r2SCAN shifted to the HSE06 gap predicts that monoclinic Ca₃EuN₂I₂ (Pm, No. 6) has a refractive index at 589 nm in a direction 15° from the a axis of 2.49, a 589 nm refractive index for polarization 31° off the c-axis of 2.57 and a RI at 589 nm (along b) of 2.65.
r2SCAN+U+rVV10 shifted to the HSE06 gap gives trigonal TaVI₆ (P3̄1m, No. 162) an ordinary refractive index at 589 nm of 2.61 and a refractive index along the c axis at 589 nm of 3.03.
r2SCAN+rVV10 shifted to the HSE06 gap gives orthorhombic Cs₅SiP₃ (Pnma, No. 62) a refractive index na at 589 nm of 3.01, a RI at 589 nm (along b) of 2.38 and a refractive index along the c axis at 589 nm of 2.97.
r2SCAN shifted to the HSE06 gap predicts that trigonal TlSrIO₆ (P3̄1c, No. 163) has an ordinary refractive index at 589 nm of 1.95 and a refractive index along the c axis at 589 nm of 1.85.